{"compound": "Ti2AlC", "space_group": "P63/mmc", "system": "diffusion of interstitial boron", "method": "PBEsol on rescaled r2SCAN geometries", "remark": "not checked against measurements", "diffusion barrier in the (001) plane without zero-point correction [eV]": 1.05, "energy barrier to diffusion parallel to the (001) plane with zero-point vibrational energy from r2SCAN [eV]": 1.03}
{"compound": "TiAl", "space_group": "P4/mmm", "system": "H migration by the interstitial mechanism", "method": "r2SCAN", "remark": "not checked against measurements; run without spin, though r2SCAN would give the crystal moments", "diffusion barrier in the (001) plane without zero-point correction [eV]": 0.52, "migration energy Em within the (001) plane including zero-point energy [eV]": 0.56}
{"compound": "Ni2Al3", "space_group": "P-3m1", "system": "diffusion of interstitial hydrogen", "method": "PBEsol on rescaled r2SCAN geometries", "remark": "not checked against measurements", "diffusion barrier in the (001) plane without zero-point correction [eV]": 0.60, "energy barrier to diffusion parallel to the (001) plane with zero-point vibrational energy from r2SCAN [eV]": 0.59}
{"compound": "Ru2Al3", "space_group": "I4/mmm", "system": "diffusion of interstitial fluorine", "method": "r2SCAN", "remark": "not checked against measurements; the barrier differs much at the rougher settings that chose the path", "diffusion barrier in the (001) plane without zero-point correction [eV]": 0.59, "migration energy Em within the (001) plane including zero-point energy [eV]": 0.59}
{"compound": "nickel monosilicide", "space_group": "Pnma", "system": "diffusion of interstitial chlorine, at rest Cl takes a site of Si and pushes that atom out", "method": "RPBE on rescaled r2SCAN geometries", "remark": "not checked against measurements; the small cell strains the interstitial, raising its energy; the small cell strains the saddle, raising its energy; an unconverged hop may be higher; a lower path may have been missed; reaching this path from the most stable site may cost more", "diffusion barrier in the (001) plane without zero-point correction [eV]": 1.47, "energy barrier to diffusion parallel to the (001) plane with zero-point vibrational energy from r2SCAN [eV]": 1.47}